alpha-PbO by MACE-MPA-0 (machine-learned potential) (remark: doubtful: it includes the strain energy of another functional's geometry) → ΔHf -1.24 eV/atom; vs experiment: formation enthalpy -219 kJ/mol (litharge, 298 K)
ZnGeCrO4 (space group Pnma) by PBE+U → magnetic moment per atom 0.57 μ_B/atom
Zn4S3O (space group Cm) by HSE06@PBE → calculated VBM–CBM gap 1.88 eV
InGaAl3As5 (space group R3m) by DFT (PBE) → a-axis lattice constant 4.116 Å, lattice parameter c 50.48 Å, density 4.305 g/cm^3, nearest-neighbor distance averaged over all atoms 2.495 Å, minimum first-shell coordination distance d_min of Al 2.482 Å, maximum first-shell bond length around aluminum 2.507 Å
MoSeTe (space group P-6m2), +2.25% (0001) biaxial strain by rev-vdW-DF2 → calculated lowest direct bandgap 0.862 eV
GaAlO3 (space group R32) by revPBE → electron band mass 0.33 m₀
LiNbF6 (space group R-3) by SevenNet-l3i5 (machine-learned potential) (remark: doubtful) → V/N 15.9 Å³/atom
ordered Sn0.5Ge0.5Pb3 (space group P-42m) by DFT (PBEsol) → electronic DOS in a window of about ±0.2 eV centered on the Fermi energy 0.256 states/eV per atom
rutile-type MgF2, +3% (001) biaxial strain by PET-MAD-S 1.6 (machine-learned potential) → energy difference ΔE with respect to the unstrained lattice 11.46 meV/atom, ⟨σ∥⟩ (tension positive) 5.377 GPa
Ba2BiTaO6 (space group P4/mmm), 5 GPa by DFT (PBE) → V/N 15.8 Å³/atom
ScYAl2O6 (space group I-42m) by DFT (PBEsol) → hole effective mass (harmonic mean over directions) 1.059 m₀
Cs2LiBiCl6 (space group Fm-3m) by DFT (PBEsol) → density 3.998 g/cm^3, nearest-neighbor distance averaged over all atoms 2.798 Å, a-axis lattice constant 10.49 Å, average Bi-site bond length (6 nearest neighbors) 2.691 Å
ordered Ta0.5Nb0.5C (space group P-6), +1.5% (0001) biaxial strain by DFT-LDA → a-axis lattice constant 5.308 Å, lattice parameter c 5.887 Å, density 10.33 g/cm^3, nearest-neighbor distance averaged over all atoms 2.146 Å, minimum first-shell coordination distance d_min of Nb 2.179 Å, maximum first-shell bond length around niobium 2.202 Å
WMo2 (space group P-3m1), +1.2% (0001) biaxial strain by DFT (PBEsol) (remark: without LO-TO splitting) → highest phonon wavenumber at q = 0 (without LO–TO splitting) 231 cm-1
InGa6AlN8 (space group Cm) by HSE06@PBE → calculated lowest direct bandgap 2.744 eV
SnSi5C6 (space group Cm) by MACE-MPA-0 (machine-learned potential) → V/N 11.5 Å³/atom
La2PdNiGa4 (space group Amm2), uniaxial [010] strain of -0.5% by DFT (PBEsol) → a-axis lattice constant 4.229 Å, b 4.211 Å, lattice parameter c 17.88 Å, density 7.530 g/cm^3, nearest-neighbor distance averaged over all atoms 2.630 Å, minimum first-shell coordination distance d_min of La 3.204 Å
SrMg2Bi2 (space group P-3m1) by DFT-LDA → V/N 30.4 Å³/atom
1T-HfS2 (space group P-3m1), +2.25% shear strain between [1-100] and [0001] by PBE0 → calculated lowest direct bandgap 3.495 eV
NaLiAg2In4S8 (space group C2), +1.5% (001) biaxial strain by DFT (PBEsol) → electron band mass 0.17 m₀
ordered Mg0.5Zn0.5Se (space group P63mc), +2.4% (0001) biaxial strain by DFT (PBE) → V/N 26.0 Å³/atom
ordered In0.5Al0.5N (space group Cm), +3.6% strain along [010], no Poisson relaxation by r2SCAN meta-GGA → nearest-neighbor distance averaged over all atoms 1.974 Å, minimum first-shell coordination distance d_min of Al 1.886 Å, maximum first-shell bond length around aluminum 2.033 Å
Nb4S6SeTe (space group P3m1) by GFN1-xTB (tight binding) → V/N 16.1 Å³/atom
CaIn2 (space group Fd-3m) by PET-OMat-S (machine-learned potential) → ΔHf -0.38 eV/atom